Computed values

## As on Ga's site with added H near the interface of Al2O3 on cation-terminated In0.5Ga0.5As(001), interface 1 (cation-terminated upper (001) face of In0.5Ga0.5As under Al2O3), 3.1 Å into In0.5Ga0.5As
TASK results
remark: one site in one model; a metastable level in HSE06; the passivant doesn't stay bonded at the defect; its depth differs with its charge; the same calculation in HSE06 missed its lab check
transition level above valence band of In0.5Ga0.5As (+1/0): 0.81 eV